DFT results

At the PET-OMAD-S (machine-learned potential) level, ZnAuAlTe4 (I-4, No. 82) shows a bulk modulus of 39 GPa.

At the DFT-r2SCAN level, K2TaBr6 (Fm-3m, No. 225) shows a density of states within about 0.2 eV of the Fermi level of 0.965 states/eV per atom, a shear modulus (Hill average) of 7.44 GPa, a Young's modulus (Hill average) of 19.20 GPa, an elastic constant C11 of 21.58 GPa, an elastic constant C12 of 12.07 GPa and an elastic constant C44 of 10.05 GPa.

At the DFT-PBEsol level, Mg3Sn3Se4Te2 (C2/m, No. 12) shows a density of states within about 0.4 eV of the Fermi level of 0.103 states/eV per atom.

At the DFT (LDA) level, Co6BGa2 (P-62m, No. 189) (FM) shows a magnetic moment of 0.59 μB/atom.

According to optB88-vdW, KCaNb2O6 (Cmmm, No. 65) (remark: doubtful: it includes the strain energy of another functional's geometry) has a formation energy of -3.08 eV/atom.

According to r²SCAN+D3(BJ), ordered Sn0.5Ge0.5S0.5Se1.5 (P2_1/m, No. 11) (under biaxial strain of +1.5% in the (100) plane) has an energy relative to the unstrained cell of 4.813 meV/atom and a mean in-plane stress, positive in tension of 2.149 GPa.

At the DFT-PBEsol level, NiCo4Ge2 (R-3m, No. 166) (under biaxial strain of -1.5% in the (0001) plane) shows a volume of 11.5 Å³/atom.

According to r²SCAN0, MgSn3O4 (P4mm, No. 99) has a calculated smallest direct gap of 2.460 eV.